First-principles data

When a Hf-site vacancy in HfO2 in Pca21, orthorhombic (total magnetic moment 0 μB for q = -2 and 1 μB for q = -3, metastable configuration at q = -2) is calculated with DD-r²SCAN (remark: a lower electronic state was found; one charge is never the lowest (negative U); one vibration describes it poorly; from an extrapolated curve; such barriers missed their lab check, and real ones can be far lower), the Eb,n (classical, CC diagram, q = -2 before capture) is 0.00 eV.
When Au on Si's site next to Te on Si's site in diamond cubic Si in Fd-3m (net spin 1 μB at charge 0 and 0 μB at charge -1) is calculated with DD-r²SCAN (remark: the carrier changes its orbital on the way; from an extrapolated curve; such barriers missed their lab check, and real ones can be far lower), the Eb,n (classical, CC diagram, q = 0 before capture) is 0.02 eV and the classical hole trapping barrier from configuration-coordinate potential energy curves, defect charge -1 before capture is 1.05 eV.